Boltzmann equation in r2SCAN run on BaPbHf₂O₆ (space group R3, no. 146), temperature: 300 finished: mean relative phonon linewidth at 300 K (BTE, r2SCAN) = 8.47 %
r2SCAN with independent particles and HSE06's gap, at long wavelengths run on GePN₃ (space group P2₁, no. 4) finished: Δn(ω→0) in the IPA = 0.097, long-wavelength refractive index (IPA) = 2.02
perturbation theory (r2SCAN) run on BeSnSb₂ (space group I4̄2d, no. 122), temperature: 900, bands: hse06, carriers: holes, doping: 19 finished: clamped-ion permittivity ε∞ used for AMSET transport calculations = 14.0
r2SCAN run on MgCuZn (space group Imma) finished: bulk modulus = 92 GPa; vs measured: MgCuZn (phase not stated): bulk modulus = 58 GPa
Meep, on r2SCAN run on Th₂Pd₂In (space group P4/mbm, no. 127) finished: WGP extinction ratio at 248 nm = 31.2 dB, WGP transmittance at 248 nm = 45 %
r2SCAN+rVV10 run on PaVO₅ (space group Pbcm, no. 57) finished: shear modulus μ = 66 GPa, modulus of elasticity = 175 GPa
r2SCAN run on RbBiSiS₄ (space group P2₁/c, no. 14) finished: shear modulus μ = 13 GPa, modulus of elasticity = 31 GPa
r2SCAN+rVV10 with independent particles and HSE06's gap, where absorption reaches 1 per μm run on CuZn₂AlS₄ (space group I4̄2m, no. 121) finished: optical absorption edge taken at α = 1 μm⁻¹ = 3.27 eV
BSE on r2SCAN run on Ca₂Bi₂O₂Se₃ (space group C2/m, no. 12) finished: O K-edge linear dichroism = 3.62 Mb
r2SCAN+U run on perovskite YTiO3 (space group Pnma) finished: calculated smallest direct band-gap energy Eg,dir = 1.27 eV; vs measured: band gap = 1.0 eV (orthorhombic perovskite, Mott gap)
r2SCAN run on MnCoAl₂ (space group P4/mmm, no. 123) finished: maximum on-site magnetic moment = 2.89 μB, μ0M = 0.60 T, abs((N_↑ − N_↓)/(N_↑ + N_↓)) at EF = 10 %, energy of the lowest non-ferromagnetic order relative to the ferromagnetic state = 58 meV per magnetic atom
r2SCAN run on Ag₂CdSiS₄ (space group Pna2₁, no. 33), (100) face finished: ionization energy = 5.93 eV
r2SCAN+rVV10 run on AgCuZnSnTe₄ (space group I4̄, no. 82), (114) face finished: surface energy γ = 0.51 J/m2
r2SCAN+rVV10 run on In₂AlAsSe₃ (space group Cm, no. 8) finished: κL along the highest-κ direction at 300 K (r2SCAN, BTE) = 7.01 W m-1 K-1
the bands' velocities (r2SCAN, with PBEsol's spin-orbit correction) run on Hf₄BN₃ (space group Pm3̄m, no. 221) finished: ħω_p (r2SCAN, incl. any SOC correction) = 5.65 eV
r2SCAN+U run on Ti3V2O9 (space group C2/c) finished: crystallographic density Dx = 4.45 g/cm3, energy above the lowest-energy combination of other phases = 14 meV atom⁻¹; vs measured: density = 4.48 g/cm³ (schreyerite, calculated from X-ray cell)
HSE06+D3 run on chalcopyrite AgInS₂ (space group I4̄2d, no. 122) finished: calculated smallest direct band-gap energy Eg,dir = 1.56 eV, crystallographic density Dx = 5.02 g/cm3, energy above the lowest-energy combination of other phases = -17 meV atom⁻¹; vs measured: band gap = 1.9 eV (chalcopyrite, direct, at unspecified low temperature, electroreflectance), density = 5 g/cm³ (chalcopyrite, low-temperature form)
r2SCAN run on Tb₂Fe₁₇C₂ (space group C2/m, no. 12) (remark: 4f moments left out) finished: maximum on-site magnetic moment = 2.96 μB, μ0M = 1.81 T, abs((N_↑ − N_↓)/(N_↑ + N_↓)) at EF = 17 %, energy of the lowest non-ferromagnetic order relative to the ferromagnetic state = 56 meV per magnetic atom
r2SCAN+rVV10 run on Ta2Pd3Se8 (space group Pbam) finished: shear modulus μ = 20 GPa, modulus of elasticity = 51 GPa
Boltzmann equation in the hybrid HSE06, with Cu's mass set to 197 run on Ag₂CuCoO₄ (space group P2/m, no. 10), temperature: 300, mass of: Cu, mass: 197.0 finished: average fractional linewidth Γ/ω at T = 300 K from the HSE06 phonon BTE with a fictitious mass for one atomic species = 0.65 %, proportion of lattice thermal conductivity due to interband phonon tunnelling at 300 K (Boltzmann transport, HSE06, modified mass for one element) = 0.44 %, Γ_4ph/Γ_total of heat-carrying modes (300 K, BTE, HSE06, modified mass for one element) = 14.6 %, MFP above which phonons carry half of the heat at 300 K (HSE06 Boltzmann transport, mass of one element altered) = 96.8 nm
r2SCAN run on Bi₃Mo₂SbO₁₂ (space group P1, no. 1) finished: magnetic moment = 0.00 μ_B/atom
r2SCAN+rVV10 run on Sc₃SiTe₂ (space group C2/m, no. 12), (101̄) face finished: workfunction = 3.71 eV
r2SCAN run on DyAgTl2 (space group I4/mmm) (remark: 4f moments left out) finished: magnetic moment = 0.00 μ_B/atom
r2SCAN run on Ho₂Sc₃Se₆ (space group C2/m, no. 12) finished: resistivity ρ at 300 K = 34.4 uOhm cm
r2SCAN run on cubic Laves phase YPt₂ finished: magnetic moment = 0.00 μ_B/atom
r2SCAN run on Ca8MnFe2N8 (space group C2/m) finished: bulk modulus = 81 GPa
r2SCAN+rVV10, from the optical spectrum run on Th₅Sn₄ (space group P6₃/mcm, no. 193) finished: intraband plasma energy ħω_p = 2.76 eV
r2SCAN run on Ba₃GeO₄ (space group Pnma, no. 62) finished: E_f = -2.52 eV/atom
Boltzmann equation in r2SCAN+rVV10 run on Cu2BeGeTe4 (space group I-4) finished: r2SCAN BTE coherent share of κ_lat at 300 K = 0.46 %, lattice thermal conductivity anisotropy ratio κ_max/κ_min at 300 K (BTE, r2SCAN) = 1.08, lattice thermal conductivity along the least conductive direction at 300 K (BTE, r2SCAN) = 11.99 W m-1 K-1, mean relative phonon linewidth at 300 K (BTE, r2SCAN) = 0.93 %, average lattice thermal conductivity at 300 K from the Boltzmann transport equation with r2SCAN = 12.66 W m-1 K-1
G0W0 from r2SCAN run on Al₂GeSe (space group P4̄m2, no. 115) finished: hole complexity factor (G0W0) = 1.8, G₀W₀ quasiparticle hole mass in the direction of smallest mass = 0.36 m_0, one-shot GW effective mass of holes in the heaviest direction = 0.99 m_0, assured G₀W₀ valence-band complexity factor = 1.3, assured DOS mass md* for holes from G₀W₀ = 0.58 m_0
r2SCAN run on CuBSeS (space group Cc, no. 9) finished: volume per atom = 15.4 Å^3/atom
r2SCAN+U run on FeIrO₄ (space group I4₁md, no. 109) finished: thermal-conductivity-weighted median phonon mean free path Λ50 at 300 K (Boltzmann transport, r2SCAN with Hubbard U) = 75.6 nm, Γ_4ph/Γ_total of heat-carrying phonons at 300 K (r2SCAN+U, BTE) = 3.7 %